First-principles data

Within DFT-HSE06, tungsten on the gallium site with added hydrogen near the interface of a-Al2O3 on a-InGa3Zn2O8 (6.4 Å into the amorphous InGa3Zn2O8 from interface 1) (remark: one site in one model; this method missed its lab check) is found to have an isotropic W-183 hyperfine coupling constant of the atom with the largest spin density, charge state +3 of -169.3 MHz.
Within HSE06+D3(BJ), W substituting for Hf near the interface of amorphous HfO2 on single-layer WSe2 (1.8 Å into the amorphous HfO2 from interface 1, at a site bonded to 5 O) (remark: one site in one model; this method missed its lab check) is found to have an isotropic W-183 hyperfine coupling constant of the atom with the largest spin density, charge state +1 of -54.1 MHz.